Simulation summary

- ZrSeHI, atomically thin sheet: r2SCAN+D3(BJ) (remark: doubtful) electron affinity χ 2.64 eV
- ZrSeTe [P-3m1]: rev-vdW-DF2 V/N 27.7 A^3/atom
- LiSmTe$_{2}$ [R$\bar{3}$m]: r²SCAN DOS within ~0.4 eV of E$_{F}$ 0.750 states/eV per atom, degree of spin polarisation around E$_{F}$ 63.84 %, largest atomic spin magnetic moment 5.153 μ_B
- ZnSiSbAs [Pc], 2 + 2 superlattice: PBEsol ΔH$_{f}$ -0.03 eV per atom